When Cr5Si (space group Cmmm, No. 65) is calculated with r2SCAN meta-GGA, the E_form is 0.04 eV/atom.
When MgGaAlS3Se (space group Cc, No. 9) is calculated with DFT (PBEsol), the direction-averaged hole mass m_h (harmonic mean) is 0.908 m_0 and the energy relative to the P1 ordering is 38.99 meV atom⁻¹.